DFT results

With DFT-r2SCAN, we obtain for monoclinic Ca2Ir2In (space group C2/c) an absorption of a small sphere in water (400 to 700 nm) of 14 μm²/μm³ and an absorption of a small sphere in water (700 to 1350 nm) of 6.1 μm²/μm³. With DFT-r2SCAN, we obtain for tetragonal Y5Ir4Ag (space group P4/mmm) a colour CIELAB (L*) of 76, a colour CIELAB (a*) of 11, a colour CIELAB (b*) of 19 and a colour CIELAB (C*) of 22.